Calculated properties

Cs2NaLaAs2 in #72 by r2SCAN => cell volume per atom 38.6 Å^3/atom